DFT results

When Nd2Ti2O7 (space group Fd-3m) is calculated with DFT (r2SCAN) (remark: 4f levels left out), the computed band gap is 3.28 eV. We ran r²SCAN+rVV10 on orthorhombic AlBi3S6 (space group Cmc21, No. 36) and found that its computed band gap is 1.80 eV.